In4As3Se [I-42m, #121] / r2SCAN+rVV10 / shear modulus G 11 GPa / modulus of elasticity in tension 32 GPa
Bi2(SO4)3 [R-3, #148] / r2SCAN / volume per atom 16.9 Å³ per atom
ThScCu4 [F-43m, #216], (1 0 0) surface / r2SCAN / surface energy 1.31 J m⁻²
Ga2ZrO5 [Cmcm, #63] / r2SCAN / bulk modulus B 161 GPa
Rh2InSn2 [P-3m1, #164] / r2SCAN / total magnetic moment per atom 0.00 μ_B/atom
YHf6N9 [R-3, #148] / PBEsol / ΔEf -1.71 eV atom⁻¹
Zr35N36 [P-6m2, #187] / r2SCAN / total magnetic moment per atom 0.00 μ_B/atom
chalcopyrite AuInTe2 / r2SCAN+rVV10 / theoretical density 7.18 g/cm³ / energy above the convex hull of competing phases 41 meV atom⁻¹ / cohesive energy of the solid 3.11 eV atom⁻¹ / electronic density of states at the Fermi level N(EF) 0.00 per eV per atom